Simulation summary

formula, symmetry, method, maximum phonon frequency [1/cm], highest Γ-point LO phonon wavenumber [1/cm], centroid of the phonon DOS [1/cm], Debye temperature θD from the average phonon frequency [K], width of the largest phonon bandgap [1/cm], energy of zero-point lattice vibrations [meV atom⁻¹]
V2O5, Cc, DFT-r2SCAN, 1083, 1083, 413, 792, 126, 76.8